Li8Ag32AuF39 (P4), (110) surface / DFT (r2SCAN) / surface energy 0.47 J/m2
AlSbO4(010) surface (P21/c, #14), slab: large / the study of adsorption in HSE06 (starting from r²SCAN's structures) / adsorption energy of OH by HSE06 1.50 eV